Calculated properties

monoclinic gallium oxide, (F_O–V_Ga) defect complex, charge -1, spin 1/2, on the Ga site with 4 O at a mean 1.84 Å and the O site with 3 Ga at a mean 1.91 Å, about Cs symmetry, nucleus: F with 2 Ga at 1.95 to 1.96 Å, part of the defect, 6.31 Å from the atom with the most spin / HSE (remark: in a test radical the isotropic part was over 25% off the all-electron value) / isotropic ¹⁹F hyperfine coupling constant 0.31 MHz / axial component b of the fluorine-19 hyperfine interaction (A∥ = a_iso + 2b) -0.22 MHz
V_O in an a-HfO2 stack with W(110) electrodes on both sides and 6.2 excess O/nm², in a-HfO2, 9.6 Å from the outermost atomic plane of the electrode at interface 1, coordinated by 3 Hf, 8.8×10¹³ cm⁻² / LAK (remark: one site in one model; only metastable here; unstable Bader basins) / ΔN_Bader of the electrode due to the defect (positive for electrons gained) 0.01
AlN:Ca,Hf (4.17 and 4.17 cat%, respectively), layered hexagonal structure with the layers fixed flat, cell and ions relaxed to zero stress, single Al44Ca2Hf2N48 SQS cell / DFT-LDA (remark: not checked against measurements) / total energy relative to the wurtzite structure 156.3 meV per formula unit
Ni(iPr-amd)2 adsorbed on Ni-terminated δ-Ni2Si(100) (axes b < a < c), iPr-amd: N,N'-diisopropylacetamidinate / detailed balance with unit sticking on optB88-vdW//rev-vdW-DF2 (remark: the same calculation in rev-vdW-DF2 missed its lab check on binding energies) / base-10 logarithm of the desorption rate constant in s⁻¹ at 200 °C -13.9 / base-10 logarithm of the desorption rate constant in s⁻¹ at 300 °C -7.7 / base-10 logarithm of the desorption rate constant in s⁻¹ at 400 °C -3.3
a-In–Ga–Zn–O with cation ratio In:Ga:Zn = 3:1:2, Zn atom (bonded to 4 O; 3.21 Å from the defect) at an O vacancy holding one H (charge +1; as H on metal; the missing O was bonded to 2 In and 1 Ga; nearest metals Ga at 1.8 Å, In at 2.2 Å, In at 2.4 Å, Ga at 3.4 Å and Zn at 3.5 Å) / r²SCAN (remark: such values missed their lab check; a learned potential made the glass) / QCC C_Q for Zn-67 23.5 MHz / asymmetry parameter of the nuclear quadrupole interaction 0.67
Cu_4/α-cristobalite SiO2(101) with 4.9 single Si–OH groups per nm², lowest-energy flat-lying configuration / r2SCAN+rVV10 (remark: the flat form isn't level) / shortest Cu-Cu distance in the cluster 2.24 Å / shortest distance to a surface O atom 1.98 Å / Q_Bader of the cluster 0.12 e / total Hirshfeld spin moment of the cluster 0.0 Bohr magnetons / energy to detach the cluster from the support with its shape held frozen (positive if bound) 1.69 eV
V_O–H complex with a single H in low-density a-InGaZnO4 (density 4.75 g/cm³), charge state -1, H bonded to Ga (1.59 Å), closest O 2.63 Å away from H / r²SCAN (remark: a learned potential made the glass; this method's wavenumbers just missed their lab check) / frequency of the highest harmonic H mode 1796 1/cm / Bader charge of the hydrogen atom -0.47 e
beta-Si3N4 (P63/m), Os on Si's site, in its lowest form at each charge / HSE (remark: the supercell may bias an open shell's anisotropy; not checked against measurements) / slope of defect formation energy vs. (001) biaxial tensile strain, charge state -1, Fermi level at VBM -176 meV/% / strain sensitivity of the defect formation energy under [100] uniaxial tensile stress, signed minimum over orientations (q = -1, Fermi level at VBM) -198 meV/% / max ∂E_form/∂ε for [100] uniaxial stress, tension positive, maximum taken over orientations, charge state q = -1, ε_F = VBM 28 meV/%
the reaction Ni(CH2CHCH2)2* → Ni(CH2CHCH2)* + CH2CHCH2* on Al/Ni-terminated NiAl(110) / RPBE//rev-vdW-DF2 (remark: the reactant is unbound in this method, so this means little; the top lies below the separated reactants or products) / activation energy from the adsorbed reactant -0.07 eV
CH3CH2CHCH2_ads on ruthenium (10-11) / rev-vdW-DF2 / minimum adsorbate–surface C–Ru distance 2.15 Å / minimum adsorbate–surface H–Ru distance 2.01 Å / d_max(C-H) within the adsorbate 1.15 Å / maximum C–C bond distance in the adsorbate 1.52 Å
dissociation of adsorbed Mo(NH3)(CO) into adsorbed Mo(NH2)(CO) and H on Mo/N-terminated β-Mo2N(001) / harmonic transition-state theory on optB88-vdW//rev-vdW-DF2 (remark: the same calculation in rev-vdW-DF2 missed its lab check on barriers) / 200 °C forward rate constant, log10(k/s⁻¹) 2.6 / 300 °C forward rate constant, log10(k/s⁻¹) 4.2 / 400 °C forward rate constant, log10(k/s⁻¹) 5.3 / log10 of the reverse rate constant in s⁻¹ at 300 °C, per site at unit coverages -2.9
pair of neutral W and Re atoms in vacuum, lowest electronic state found, relative to the separated-atom limit / scalar-relativistic LDA (remark: not checked against measurements) / E_int at R = 1 Å 264.8 eV
Σ9 (110)/(-7-78)[1-10] asymmetric tilt grain boundary in bcc Ta / r²SCAN (remark: may depend on the cell's size) / smallest Ta-Ta interatomic spacing 2.58 Å
amorphous In-Ga-Zn oxide (In:Ga:Zn = 2:1:1), In atom (bonded to 5 O and 1 H; to 6 O without the defect; 2.36 Å from the defect) at an O vacancy holding two H (charge +2; as one H on metal and a hydroxyl; the missing O was bonded to 3 In and 1 Zn; nearest metals Zn at 1.8 Å, In at 2.1 Å, In at 2.4 Å, In at 2.4 Å and Ga at 3.8 Å) / r²SCAN (remark: such values missed their lab check, which had only other elements; a learned potential made the glass) / ¹¹⁵In NMR quadrupolar coupling parameter C_Q 308 MHz / asymmetry parameter of the nuclear quadrupole interaction 0.32
dissociative electron capture by ScF to give Sc + F⁻ in the gas phase / PBE0-D3(BJ)//ωB97X-D3(BJ) (remark: not checked against measurements) / thermodynamic energy threshold E_thr at 0 K 2.93 eV
gas-phase reaction WCl5(OH2) → WCl5 + H2O / a collision-limit estimate on ωB97M-V//PBE0-D3(BJ) (remark: not checked against measurements; spin-orbit coupling is treated only roughly) / upper bound on log10(k∞/s⁻¹) at 200 °C 9.5 / upper bound on log10(k∞/s⁻¹) at 300 °C 10.7 / upper bound on log10(k∞/s⁻¹) at 400 °C 11.5